DFT results

| Compound | Symmetry | Case | Theory | Remark | Result |
|---|---|---|---|---|---|
| Mo₃Se₃I | R-3 | neutral molybdenum vacancy (VMo), periodic cell with 28 atoms | GFN1-xTB (tight binding) | - | density of states within about 0.4 eV of the Fermi level 0.945 states/eV per atom |
| SnGe₃Te₄ | Amm2 | - | rVV10 | doubtful: it relaxed to a cell whose proportions differ from the given one's by over 8% | density of states within about 0.4 eV of the Fermi level 0.243 states/eV per atom; highest zone-centre vibration of the computed cell 151.7 cm⁻¹; energy of mixing from GeTe and SnTe in the I4/mmm structure 7.901 meV/atom |
| Pd₄Zn₂GaSn | P4/mmm | neutral zinc vacancy (VZn) (14-fold site), periodic cell with 32 atoms | DFT-HSE06 | - | density of states within about 0.4 eV of the Fermi level 0.299 states/eV per atom |
| ZrNi₆Al | P4/mmm | neutral nickel vacancy (VNi) (next to 4 Al and 8 Ni), periodic cell with 32 atoms | DFT-r2SCAN | - | density of states within about 0.4 eV of the Fermi level 0.697 states/eV per atom |